First-principles data

r²SCAN with HSE06 band edges run on half-Heusler LiAlGe, interstitial Al, at the allowed chemical potentials that minimize its formation energy (remark: further charges may be stable) finished: formation energy for EF in the middle of the band gap = 2.31 eV
r2SCAN meta-GGA run on Sc11Si10(110) surface (I4/mmm, No. 139), Si-terminated, with 4 Sc beneath finished: vacuum work function = 3.3 eV
r2SCAN meta-GGA run on orthorhombic CaZrO3 (Pnma), (001) surface, ending in 2 O over O, from the bulk band edges finished: ionization energy = 6.3 eV
PBE0 run on tetragonal rutile tin dioxide, C-on-O substitution (remark: C_O(+6) may not be converged; the host may rearrange around C_O(+6)) finished: metastable ε(+6/+5) − Ev = 1.72 eV
r²SCAN+rVV10 run on InSeF(100) surface (C2/m, No. 12), Se-terminated, with F beneath finished: out-of-plane displacement of outer selenium atoms (positive away from the slab centre) = 0.04 Å
r²SCAN+rVV10 with HSE06 band edges run on LaPS4 (I41/acd, No. 142), F-on-S substitution, 32g site at (0.1, 0.11, 0.0) (remark: further charges may be stable) finished: ε(+1/−1) − Ev = 1.81 eV, Ec − ε(+1/−1) = 1.72 eV
r²SCAN+rVV10 with HSE06 band edges run on ordered RbZnAs0.5P0.5 (P-6m2, No. 187), Cr-on-Zn substitution, Wyckoff position 1c at (1/3, 2/3, 0), chemical potential limit giving the lowest defect formation energy (remark: further charges may be stable) finished: E_form at the VBM (q = 0) = 0.92 eV, E_form at the VBM (q = -1) = 1.92 eV
r²SCAN with HSE06 band edges run on silver hexafluorotitanate (Ag2TiF6) (P42/mnm, No. 136), Ga-on-Ti substitution, at the allowed chemical potentials that minimize its formation energy (remark: further charges may be stable) finished: E_form at the VBM (q = 0) = -0.06 eV, E_form at the VBM (q = -1) = 1.71 eV